DFT results

According to HSE12s, an AgAlMg₂S₄(1 0 0) slab in No. 121 (5.7 Å film) has an electron affinity of 4.26 eV.
At the HISS level, an O₆SbTeTl(112̄0) slab in No. 149 (7.9 Å film) shows an electron affinity of 4.37 eV.
According to HSE06 hybrid DFT, a Cl₆IrNaRb₂(112̄0) slab in No. 164 (10.5 Å film) has an electron affinity of 3.02 eV.
According to HSE06+D3, a sheet of I₂PdSe₆ in No. 2 (2 layers) has an electron affinity of 4.33 eV.
According to HSE06 hybrid DFT, a Cl atom occupying a F lattice site in a sheet of AcBrFI (1 in 9) has an electron affinity of 2.72 eV.
According to DFT (PBEsol), a Ga₂GeS(1 1 0) slab in No. 122 (11.9 Å film) has an electron affinity of 4.07 eV.
According to HSE06 hybrid DFT, an Al₂AsBP₂(112̄0) slab in No. 156 (5.5 Å film) has an electron affinity of 5.14 eV.
At the HISS level, a CdGaNO(1 1 0) slab in No. 29 (8.9 Å film) shows an electron affinity of 3.74 eV.
At the r2SCAN+D3(BJ) level, a sheet of HfS₂Se₂Zr in No. 8 (1 layer) shows an electron affinity of 5.06 eV.
According to vdW-DF-C09, an InSe₃Y(112̄0) slab in No. 161 (14.1 Å film) has an electron affinity of 4.77 eV.
At the WC level, a sheet of S₃Sn₂ shows an electron affinity of 4.63 eV.
At the HSE06 hybrid DFT level, a BaCu₂Se₂(112̄0) slab in No. 164 (8.3 Å film) shows an electron affinity of 2.12 eV.
At the DFT (PBEsol) level, a corundum-type In₂O₃(112̄0) slab (5.5 Å film) shows an electron affinity of 5.64 eV. In the lab, In2O3 (Ia-3) shows an electron affinity of 4.5 eV.
According to HSE12, a sheet of ordered Hf₀.₅Ti₀.₅Se₂ in No. 12 (2 layers) (remark: doubtful: this k-mesh is coarse for a metal) has an electron affinity of 4.95 eV.
At the HSEsol level, a KPrTe₂(112̄0) slab in No. 166 (4.6 Å film) (remark: doubtful: this k-mesh is coarse for a metal) shows an electron affinity of 2.70 eV.
At the HSE12s level, neutral Se on the Si site (next to 2 Se and 2 Si) in a sheet of SeSi₂ (24-atom cell) (remark: doubtful) shows an electron affinity of 4.72 eV.